Computed values

Within BLYP, a neutral Zn vacancy (site 1 of 2) in CdHgZnSe3 (space group P1) (24-atom cell, from the pure elements) (remark: doubtful: it includes the strain energy of another functional's geometry) is found to have a defect formation enthalpy ΔHf of 2.39 eV.

The neutral Pd self-interstitial in Ca2 Pd3 Sb4 (space group I4/mmm) (36-atom cell, chemical potentials of the pure elements) was studied in GGA-PBEsol, where its defect formation enthalpy ΔHf equals 0.15 eV.

Within LDA, a neutral Pt monovacancy (8-fold site) in Ge5 Nb4 Pt5 (space group C2) (28-atom cell, chemical potentials of the pure elements) (remark: doubtful: it includes the strain energy of another functional's geometry) is found to have a defect formation enthalpy ΔHf of 3.23 eV.

Within LDA, a neutral Bi vacancy (site 3 of 3) in Bi2S3 (space group P-1) (30-atom cell, S-rich) (remark: doubtful: it includes the strain energy of another functional's geometry) is found to have a defect formation enthalpy ΔHf of 1.87 eV.